Computed values

crystal	space group	system	functional	remark	result
C4H5N3Se	No. 2	-	rVV10	without LO-TO splitting	top zone-centre optical mode 3148 cm-1
Cr2GaNaO8	No. 12	biaxially strained by +3.6% in the (100) plane, cell otherwise fixed	PBEsol	-	electron effective mass m* 2.38 mₑ